Crystal, Functional, Result
P4/mmm TiAlN2(001) [rock salt (100)] on Pnma Li3PO4(101), r2SCAN+rVV10, shortest distance across 1.89 Å; interface dipole 1.49 eV
"P6/mmm LaGa2(10-12) on Fm-3m ThO2(110), fit 2", r2SCAN+rVV10, shortest distance across 2.31 Å; interface dipole 1.25 eV
cubic Ir(100)/monoclinic Al2O3(100) interface, r2SCAN+rVV10, shortest distance across 2.30 Å; interface dipole 1.36 eV
fcc Cu(100)/ReO3-type ScF3(100) interface, r2SCAN+rVV10, shortest distance across 2.10 Å; interface dipole -0.235 eV
rutile-type IrO2(101)/cubic CdS(110) interface, r2SCAN+rVV10, shortest distance across 2.17 Å; interface dipole 0.269 eV
"body-centered cubic Nb(110)/cubic C(100) interface, lattice match 3", r2SCAN+rVV10, shortest distance across 2.10 Å; interface dipole -0.564 eV
tetragonal TiGa3(112)/cubic BeS(110) interface, r2SCAN+rVV10, shortest distance across 2.42 Å; interface dipole -0.270 eV
hexagonal NbSe2(0001)/monoclinic MnPS3(001) interface, r2SCAN+rVV10, shortest distance across 3.72 Å; interface dipole 0.389 eV
"face-centered cubic Al(110)/palmierite-type Ba3V2O8(01-12) interface, lattice match 3", r2SCAN+rVV10, shortest distance across 1.83 Å; interface dipole 2.24 eV
cubic Si(111)/orthorhombic BaAu2P4(011) interface, r2SCAN+rVV10, shortest distance across 2.23 Å
body-centered cubic Nb(110)/orthorhombic BiInO3(100) interface, r2SCAN+rVV10, shortest distance across 2.03 Å; interface dipole -0.0388 eV
orthorhombic HfSi2(010)/tetragonal Ca4As2O(001) interface, r2SCAN+rVV10, shortest distance across 2.77 Å